Computed values

* Hf₂TiN (No. 71): DFT (r2SCAN) theoretical band-gap energy 0.00 eV
* InGaAl₂P₄ (No. 38): hybrid DFT (HSE06) theoretical band-gap energy 2.16 eV
* SrZrTeO₆ (No. 149): hybrid DFT (HSE06) theoretical band-gap energy 4.55 eV
* Hf₃Te₂ (No. 139), uniaxial [100] strain of +4.5%, laterally clamped: rev-vdW-DF2 theoretical band-gap energy 0.00 eV